DFT results

| Crystal | Space group | expt. | Method | Bulk modulus [GPa] |
|---|---|---|---|---|
| Na3LiBe4Sb4 | #107 | - | PET-OMAD-S (machine-learned potential) | 30 |
| CdSnSb2 | #122 | - | r2SCAN | 43 |
| Pd4Si | #125 | Pd4Si (amorphous): bulk modulus 182 GPa (298 K, metallic glass, derived from measured elastic constants) | PET-OMAD-S (machine-learned potential) | 182 |
| HfPt8 | #139 | - | PBEsol | 271 |